- N vacancy with added 2 H near the interface of pseudomorphic Al0.25Ga0.75N on GaN(0001), 1.6 Å into the GaN from interface 1, the Ga face, (0001), of GaN against Al0.25Ga0.75N: r²SCAN (remark: one site in one model; shallow levels aren't counted; the passivant doesn't stay bonded at the defect; its depth differs with its charge) most stable defect charge state with the Fermi energy at the valence-band maximum of GaN 3 e, stable defect charge state at E_F = E_C of GaN 1 e
- one molybdenum atom adsorbed on the bare (0001) face of β-phase Si3N4: r2SCAN+rVV10 (remark: this method missed its lab check on barriers; the search for paths was incomplete; a lower route may have been missed; the surface is metastable, as it has a lower form) ΔE_hop, easy direction 2.583 eV
- the reaction N2O* → N2* + O* on Ru(0001) precovered with 2.9 tmm per nm², 1.02 nm² cell, tmm: trimethylenemethane: RPBE//rev-vdW-DF2 (remark: the saddle has no imaginary mode on a rigid slab; the saddle is mainly another motion than the bond's breaking; the reactant is unbound in this method, so this means little) E_TS − E_IS, with the adsorbed reactant as initial state 0.12 eV
- monoclinic gallium sesquioxide, pair made of a Si dopant on a Ga site and a C dopant on an O site (SiGa–CO), charge 0, at a 3-fold site of O and a 4-fold site of Ga, C1 symmetry, local vibrational mode: the 2nd highest of 4: HSE06 at r2SCAN's lattice (remark: its lab check passed, but had no case like this; may lie within the host's longitudinal optical band) harmonic wavenumber ν̃ 853 cm⁻¹
- Tl-doped 4H-SiC (P6₃mc, 1.3×10²¹ cm⁻³, 2.78% of Si sites substituted), periodic array of neutral dopants, site beside 4 C (hexagonal), at the undoped r2SCAN lattice, site symmetry 3m, no spin-orbit coupling: LAK on r2SCAN geometries (remark: not checked against measurements; another form is close in energy, and other methods may prefer it; the valence band edge is ill-defined) shift of the lowest majority-spin VBM-derived level upon doping -0.250 eV, spectral weight (SW) of the lowest-energy majority-spin level arising from VBM splitting 49 %, change in energy with doping of the next-to-lowest level split from the top of the valence band, for majority spin 0.266 eV, 2nd-lowest E_v sublevel spectral weight (majority spin) 46 %
- Cl-substituted H/4H-SiC(000-1) (one H atop each outermost C, 6.1 H per nm² replaced), reaction H(surface) + 1/2 Cl2(g) → Cl(surface) + 1/2 H2(g), 0.98 nm² cell: r2SCAN+rVV10 (remark: this method missed its lab check on metals; on the hexagonally stacked one of this polytype's two terraces) avg. reaction energy, zero to current coverage -0.02 eV
- MgZnO2 (Pmc2_1), Bi dopant on a Zn site (BiZn), an ordered alloy: DD-RSH-CAM 0–0 transition energy for electron capture starting from charge state +2 3.60 eV, d_FC (electron capture, initial charge state +2) 0.90 eV, avg. phonon energy (e⁻ capture at q = +2) 72 meV, Huang–Rhys factor S (lower bound, electron capture, q = +2) 12.5, classical ΔE_b for nonradiative electron capture at charge +2 2.03 eV, E_em (radiative e⁻ capture, initial charge +2) 2.71 eV
- gas-phase protolysis Ir(MeCp)(chd) + HBr → Ir(chd)Br + MeCpH, MeCpH: 1-methylcyclopentadiene, chd: 1,3-cyclohexadiene: transition-state theory with Eckart tunneling on r2SCAN-D4//ωB97X-D3(BJ) (remark: the same calculation in ωB97M-V missed its lab check on rates) log10(k_∞/cm³ molecule⁻¹ s⁻¹) at 100 °C -24.3, log10(k_∞/cm³ molecule⁻¹ s⁻¹) at 200 °C -22.1, log10(k_∞/cm³ molecule⁻¹ s⁻¹) at 300 °C -20.6, log10(k_∞/cm³ molecule⁻¹ s⁻¹) at 400 °C -19.6
- amorphous multicomponent oxide with In, Ga and Zn cations in a mole ratio of 5:1:3, O atom (bonded to 2 In and 2 Zn; 2.58 Å from the defect) at interstitial H (charge -1; as H on metal; nearest metals In at 1.8 Å, In at 2.0 Å, Zn at 2.5 Å, Zn at 2.7 Å and In at 2.9 Å): r²SCAN (remark: such values missed their lab check; a learned potential made the glass; usually not the lowest form at this charge) NQCC C_Q for ¹⁷O -2.12 MHz, electric-field-gradient (EFG) asymmetry η 0.74
- the reaction CH2C(O)CCHCHC* → CHC(O)CCHCHC* + H* on Pt(111): rev-vdW-DF2 (remark: this method missed its lab check) E_TS − E_IS, with the adsorbed reactant as initial state 0.66 eV
- C on Si's site near the interface of nitrided SiO2 on the polar faces of 4H-SiC, 1.1 Å into the 4H-SiC from interface 2, the C face, (000-1), of 4H-SiC against nitrided SiO2, at a site bonded to 2 C + 2 N: HISS (remark: one site in one model; the same calculation in HSE06 missed its lab check) ε(-1/-2) − E_VBM, 4H-SiC 2.76 eV
- fluorinated bixbyite In2O3(111) (3.4 bridging F nm⁻²), recoil ejection of InF from the surface, kick along the outward normal to the group InF as a whole with ligands that it shared with its neighbours, which has 3 In-O, 2 In-F and 2 F-In bonds to the surface and whose In lies 1.50 Å below the highest atom, 1.78 nm² cell at 0 K: RPBE on r2SCAN geometries (remark: not checked against measurements) unrelaxed binding energy of InF (cost of removal as a neutral unit, all atoms fixed) 7.45 eV